formula  space group  case  method  DOS within ~0.4 eV of E_F [states/eV per atom]
TiV2Si6  C222  Nb substituting for V, 1 in 8  r2SCAN  0.340
ScHf3Zn8  P3m1  neutral Zn-on-Hf antisite (next to 3 Hf, 1 Sc and 12 Zn), 36-atom cell  HSE06  0.588